Calculated properties

| formula | symmetry | system | method | remark | result | lab value |
|---|---|---|---|---|---|---|
| YMg₁₆Al₁₂ | I-43m, No. 217 | - | r²SCAN | - | mean formation energy of a set of vacancies 0.59 eV | - |
| Mg₁₅RuSi₁₆O₄₈ | Cm, No. 8 | - | r²SCAN | - | shear modulus μ 121 GPa; Young's modulus 307 GPa | - |
| Ca₂SnO₄ | Pbam, No. 55 | - | HSE | - | calculated E_g^dir 4.62 eV | band gap 5.05 eV |
| Y₅HfN₆(131) | C2/m, No. 12 | - | RPBE | on (131), next to N and Y | DFT-RPBE H₂ dissociation barrier starting from the gas-phase molecule 0.497 eV; RPBE transition-state energy for H₂ dissociation 0.50 eV; RPBE dissociative adsorption energy of H₂ (adjacent fragments) 0.16 eV | - |
| Mn₃In₂Cl₈ | C2/m, No. 12 | - | r²SCAN+U+rVV10 | - | maximum magnetic moment on an individual atom 4.48 μ_B; μ_0M_s 0.00 T; min(E_non-FM) − E_FM -1 meV per magnetic atom | - |
| AgZn₃InS₅ | P1, No. 1 | - | r²SCAN+rVV10 | - | crystal density 4.52 g/cm³; E_compound − E_competing phases 14 meV atom⁻¹; cohesion energy 3.40 eV atom⁻¹ | - |
| Sr₂MgTeO₆ | C2/m, No. 12 | - | r²SCAN | - | net spin moment 0.0 μB/atom | - |
| HfCoAs | P4/nmm | - | r²SCAN | - | shear modulus μ 90 GPa; Young's modulus 232 GPa | - |
| RbTaI6 | R-3 | - | r²SCAN+rVV10 | - | formation enthalpy -0.8 eV atom⁻¹ | - |
| PdAl | P2₁3, No. 198 | - | r²SCAN | - | volume 14 Å3/atom | - |
| MnPtZn₂(012) | Pmmn, No. 59 | - | r²SCAN | - | work function Φ 4.2 eV | - |
| hexagonal Ni₂Si(10-13) | - | nonmagnetic calculation | r²SCAN | - | E_surf 2.0 J/m² | - |
| GeAsSe(010) | P222₁, No. 17 | - | r²SCAN+rVV10 | - | E_surf 0.1 J/m² | - |
| RbWOBr4 | C2 | - | r²SCAN+rVV10 | - | formation enthalpy -1.4 eV atom⁻¹ | - |
| NaOCN | Cm, No. 8 | nonmagnetic calculation | r²SCAN | - | crystal density 1.97 g/cm³; cohesion energy 5.12 eV atom⁻¹ | - |
| Bi₁₆Ti₁₅SnO₅₆ | P-1, No. 2 | - | r²SCAN | - | volume 13 Å3/atom | - |